Calculated properties

formula & space group & system & functional & d$_{max}$ from Fe to its first coordination shell [Å] & mean transverse normal strain [%] \\
\hline
orthorhombic FeMnNb$_4$Ta$_4$ & Cmmm, No. 65 & +1.6% uniaxial strain along [010] & r2SCAN & 2.701 & -0.419 \\